Computed values

- Fe (I4/mmm): WC+SOC net spin moment 0.00 Bohr magnetons per atom [experiment: Fe (bct, I4/mmm): saturation moment per atom = 2.2 μB (40 K, 0.8 nm film on MgO(001), Au capped, polarised neutron reflection)]
- Fe$_{2}$CoPd (P4/mmm), -3% biaxial strain in the (001) plane: vdW-DF-cx net spin moment 1.87 Bohr magnetons per atom